Calculated properties

r2SCAN+rVV10 gives the reaction O-Hf(NEtMe)3* + AcOH → O-Hf(NEtMe)2(OAc)* + HNEtMe (co-reactant's ligand exchange; following O-H* + Hf(NEtMe)4 → O-Hf(NEtMe)3* + HNEtMe; the grafted Hf is bonded to one O and one OH of the surface) on α-cristobalite SiO2(101) surface with a single-silanol density of 4.9 nm⁻² (1.63 nm² slab cell) (remark: the saddle may be that of another motion) a zero-point energy correction to the activation energy from the adsorbed state of -0.01 eV.